First-principles data

With r2SCAN, we obtain for the recoil ejection of TiO2 from the surface of initially bare TiN(100), with N replaced by O at 2.8 per nm² (kick along the outward normal to the group TiO2 as a whole with ligands that it shared with its neighbours, which has 3 Ti-N and 8 O-Ti bonds to the surface and whose Ti lies 0.22 Å below the highest atom, 0.71 nm² cell at 0 K) a mean partial charge from Bader analysis on the titanium attached to it before momentum transfer of 1.74 e.